Calculated properties

Within r2SCAN+SOC, the (001) facet of molybdenum disilicide [Pnma, orthorhombic] (4.2-Å-thick slab) is found to have a density of electronic states g(E) within roughly 0.2 eV on either side of the Fermi level of 0.327 states/eV per atom.

The (110) surface of BaSr3Zn2 [C2/m] (12.8 Å film) was studied in HSEsol, where its density of electronic states g(E) within roughly 0.2 eV on either side of the Fermi level equals 0.968 states/eV per atom.

Within HISS, a thin (100)-oriented layer of MgHfBi (~11 Å thick ({110} of the parent tetragonal lattice)) is found to have a density of electronic states g(E) within roughly 0.2 eV on either side of the Fermi level of 0.320 states/eV per atom.

The (11-20) surface of YScAu2Ge2 [P3m1] (4.4 Å film) was studied in r²SCAN, where its density of electronic states g(E) within roughly 0.2 eV on either side of the Fermi level equals 0.258 states/eV per atom.